pristine α-Al2O3(0001), surface Al atom (bonded to 3 O, and to C of the adsorbate; 0.5 Å above the adsorbate-free surface's top heavy atom; one of 2 alike) beside intact adsorbed MgCp2, coverage 0.73 per nm² by r2SCAN ΔSCF on r2SCAN+rVV10 geometries (remark: its lab check passed, but had no case like this; partly dissociated, with a bond stretched by over 18%; its calibration, in a metal, may not carry over) => core-level Al 2p3/2 binding energy (from the vacuum level of the adsorbate-free surface, calibrated to one measured line) 78.09 eV
clean RuAl(110), surface Al atom (bonded to 6 Ru and 2 Al, and to F of the adsorbate; level with the adsorbate-free surface's top heavy atom; one of 2 alike) beside reacted MoF6 (split into F5Mo (on Al and Ru) and F (on Al and Ru)), coverage 1.00 per nm² by RPBE ΔSCF on r2SCAN+rVV10 geometries (remark: its lab check passed, but had no case like this; its calibration, in a metal, may not carry over; other products may be lower) => core-level Al 2p3/2 binding energy (from the Fermi level, calibrated to one measured line) 72.45 eV
clean AlN(10-10), surface Al atom (bonded to 3 N, and to C of the adsorbate; 0.1 Å above the adsorbate-free surface's top heavy atom) beside intact adsorbed AlMe3, coverage 1.08 per nm² by PBEsol ΔSCF on r2SCAN+rVV10 geometries (remark: its lab check passed, but had no case like this; its calibration, in a metal, may not carry over; at best metastable, as a reacted form is lower) => core-level Al 2p3/2 binding energy (from the vacuum level of the adsorbate-free surface, calibrated to one measured line) 77.99 eV
clean NiAl(110), surface Al atom (bonded to 6 Ni and 4 Al, and to Cl of the adsorbate; level with the adsorbate-free surface's top heavy atom; one of 4 alike) beside reacted Cl2 (split into 2 × Cl (on Al and Ni)), coverage 1.08 per nm² by RPBE ΔSCF on r2SCAN+rVV10 geometries (remark: its lab check passed, but had no case like this; its calibration, in a metal, may not carry over; other products may be lower) => core-level Al 2p3/2 binding energy (from the Fermi level, calibrated to one measured line) 72.65 eV